{"compound": "NiSi2 (nickel silicide)", "space_group": "Fm-3m", "system": "randomly distributed substitutional W on Ni sites, concentration 9% on the nickel sublattice, 2.9 per 100 sites overall, frozen ions, orientationally averaged", "method": "LDA + Kubo-Greenwood on PBEsol geometries", "residual electrical resistivity [micro-ohm cm]": 62.7, "ρ_res/c (c = defect concentration) [μΩ cm per % of sites]": 22}
{"compound": "intermetallic RuAl", "space_group": "Pm-3m", "system": "randomly distributed substitutional Ti on Al sites, concentration 12% on the aluminum sublattice, 6.1 per 100 sites overall, frozen ions, orientationally averaged", "method": "LDA + Kubo-Greenwood on PBEsol geometries", "residual electrical resistivity [micro-ohm cm]": 19.1, "ρ_res/c (c = defect concentration) [μΩ cm per % of sites]": 3.1}